Calculated properties

a-Ta3N5, one Ar atom, at one cell's bottleneck, in a ring of 5 Ta and 5 N atoms, centred 1.78 Å from the nearest atom of the undisturbed glass, closest contact Ar to N 2.44 Å
functional: transition-state theory on r2SCAN+rVV10
remark: not checked against measurements; a learned potential made the glass; bonds of the glass change; a lower path may be missing; uncertain by an order of magnitude or more; a real film may be far more permeable
base-10 logarithm of the gas permeability of that cell in mol/(m·s·Pa) at 25 °C in the dilute limit: -111.3
base-10 logarithm of the gas permeability of that cell in mol/(m·s·Pa) at 200 °C in the dilute limit: -75.5
base-10 logarithm of the gas permeability of that cell in mol/(m·s·Pa) at 400 °C in the dilute limit: -57.3